Computed values

Si(111), with one F on each top Si atom, etch step (*Si)3Si• + PF5(g) → (*Si)3SiF + PF4(g) (the dangling bond taking F from PF5), 1.15 nm² cell by r2SCAN+rVV10 → Si-F separation at the saddle point (bond formed in the reaction) 2.04 Å, F-P separation at the saddle point (bond broken in the reaction) 1.79 Å, ω_imag at the TS, lower bound on its absolute value 228 cm^-1